Calculated properties

crystal & space group & system & functional & remark & surface formation energy [J/m^2] \\
\hline
In$_3$Te$_2$ & R$\bar{3}$m, No. 166 & (0001) slab & RPBE & - & 0.1 \\
MnFe$_3$N$_4$ & P$\bar{4}$3m, No. 215 & (331) slab & DFT (r2SCAN) & - & 1.6 \\
La$_2$YO$_3$ & P$\bar{3}$m1, No. 164 & (10$\bar{1}$2) slab & r2SCAN+rVV10 & - & 1.1 \\
Rb$_8$Pd$_3$PtGe$_4$O$_{16}$ & P$\bar{4}$, No. 81 & (100) slab & DFT (r2SCAN) & perhaps lowered by a distortion & 0.5 \\
Pd4Pt4BiS & I4/mmm & (001) surface & DFT (r2SCAN) & - & 0.1 \\
LuY$_4$Co$_4$Al$_3$ & Cmcm, No. 63 & (023) slab & DFT (r2SCAN) & - & 1.3 \\
SrNi$_2$Al$_3$ & Cmcm, No. 63 & (310) slab, non-spin-polarized & DFT (r2SCAN) & - & 1.3 \\
Na$_6$Zr$_{14}$N$_{21}$ & P$\bar{3}$, No. 147 & (0001) slab & DFT (r2SCAN) & - & 0.8 \\